DFT results

According to rev-vdW-DF2, the reaction AlH(CH3)2Cl* → AlH(CH3)Cl* + CH3* on Al/Cu-terminated θ-CuAl2(101) (remark: the barrier may be far too high, as the path may not begin at the reactant's lowest pose) has a Al-C distance in the transition state (breaking bond) of 2.64 Å, a magnitude of the transition state's imaginary frequency (rigid slab) of 140 cm-1, a net Bader charge on the adsorbate in the transition state of -0.95 e and a zero-point correction to the forward barrier of 0.03 eV.